Crystal & Space group & Functional & Remark & Result \\
\hline
La2Pd4Pt2Si & C2/m & PET-OMat-S (machine-learned potential) & - & min. optical phonon freq. at Γ (imag. as negative) 50.71 cm^-1 \\
MnCo$_2$Al$_3$ & P4/mmm, No. 123 & DFT (r2SCAN) & doubtful & orbital magnetic moment of the most magnetic element 0.018 μB \\
FeCoNi$_{14}$ & Amm2, No. 38 & DFT (PBEsol) & - & formation enthalpy 0.0 eV/atom \\
ZnHF & Pmn2$_1$, No. 31 & GW (G0W0 from PBE) & - & absorption edge at α = 10 μm⁻¹ 4.928 eV; R at 589 nm 9.802 %; index of refraction n for 589 nm light 1.912; optical extinction coefficient at a wavelength of 589 nm 0.000; index of refraction n for 193 nm light 1.421; optical extinction coefficient at a wavelength of 193 nm 1.247 \\